DFT results

| formula | symmetry | case | method | remark | volume [A^3/atom] |
|---|---|---|---|---|---|
| TaMg | Pm-3m | - | PBEsol | - | 18 |
| CuAl4 | Ccce | at 5 GPa | MACE-MPA-0 (machine-learned potential) | doubtful: it relaxed to a cell whose proportions differ from the given one's by over 8% | 16 |
| CsTlVF6 | Imma | - | PBE+U | - | 21 |
| NiCuAl2 | P4/mmm | - | MACE-MPA-0 (machine-learned potential) | - | 12 |